{"formula": "CaPtSi3", "sg": "I4mm", "xc": "MS0", "density of states within about 0.2 eV of the Fermi level [states/eV per atom]": 0.270}
{"formula": "Ta3Mo5", "sg": "P4mm", "xc": "PET-MAD-S 1.6 (machine-learned potential)", "volume [Å³/atom]": 16.6}
{"formula": "V3B4", "sg": "Immm", "case": "+2% uniaxial strain along [100], other dimensions held", "xc": "DFT-PBEsol", "lowest optical phonon at the zone centre (negative if imaginary) [cm⁻¹]": 247.2}
{"formula": "TaRh2Al3", "sg": "P4/mmm", "xc": "DFT-HSE06", "density of states within about 0.2 eV of the Fermi level [states/eV per atom]": 0.268}
{"formula": "Ni3N", "sg": "P6322", "xc": "DFT-PBEsol", "remark": "without LO-TO splitting", "highest zone-center phonon frequency [cm-1]": 638}
{"formula": "ZrSnSe4", "sg": "P2/m", "xc": "rVV10", "density of states within about 0.2 eV of the Fermi level [states/eV per atom]": 0.296, "shear modulus (Hill average) [GPa]": 14.32, "Young's modulus (Hill average) [GPa]": 37.77, "Poisson's ratio (Hill average)": 0.319}
{"formula": "KVBr5Cl", "sg": "Imm2", "xc": "DFT (LDA)", "mean electron effective mass [m_e]": 1.10}
{"formula": "HfPt2Se5Te", "sg": "P3m1", "case": "-1.6% biaxial strain in the (0001) plane", "xc": "r²SCAN+D3(BJ)", "energy relative to the unstrained cell [meV/atom]": 5.657, "mean in-plane stress, positive in tension [GPa]": -2.454}